DFT results

Within GGA-PBEsol, SbAl3P4 [P3m1] is found to have an average volume per atom of 22.6 Å^3/atom.

Zr₃Pt [Pm-3n, cubic] was studied in MS2, where its formation energy per atom equals -0.57 eV per atom.

full-Heusler Sr₂AuBi was studied in GGA-PBEsol, where its bulk modulus B0 equals 41 GPa.

Within r²SCAN-L, Ru2Al3 [I4/mmm] (+1% uniaxial strain along [100]) is found to have an average volume per atom of 13.6 Å^3/atom.